Simulation summary

* α-Ta3Ge, +1.5% equibiaxial strain in (001): PET-OMAD-S (machine-learned potential) energy relative to the unstrained cell 7.594 meV/atom, mean in-plane stress, positive in tension 4.758 GPa